Computed values

| Formula | Symmetry | Method | Mean distance from the Mo site to its 4 nearest neighbours [Å] |
|---|---|---|---|
| Sc<sub>2</sub>MoC<sub>2</sub> (scandium molybdenum carbide) | C2/c | r2SCAN | 2.085 |